Simulation summary

Pt5SnP (No. 123), at the r2SCAN equilibrium geometry by LAK + Boltzmann transport with a constant mean free path (remark: not checked against measurements; the lattice has imaginary phonons at 295 K in one or more functionals) => transverse ordinary magnetoresistance Δρ/ρ0 (three-axis mean, B × mean free path = 100 T·nm) 0.72 %, transverse ordinary magnetoresistance Δρ/ρ0 (three-axis mean, B × mean free path = 1000 T·nm) 29 %, orbital magnetoresistance with field parallel to current (average of three axes, B times mean free path = 100 T nm) 0.34 %, orbital magnetoresistance with field parallel to current (average of three axes, B times mean free path = 1000 T nm) 13 %
Ni3AuSi6 (R-3m), r2SCAN structure by r2SCAN + spin-orbit coupling + Boltzmann transport with a constant mean free path (remark: not checked against measurements) => transverse ordinary magnetoresistance Δρ/ρ0 (three-axis mean, B × mean free path = 100 T·nm) 1.2 %, transverse ordinary magnetoresistance Δρ/ρ0 (three-axis mean, B × mean free path = 1000 T·nm) 48 %, orbital magnetoresistance with field parallel to current (average of three axes, B times mean free path = 100 T nm) 1.0 %, orbital magnetoresistance with field parallel to current (average of three axes, B times mean free path = 1000 T nm) 33 %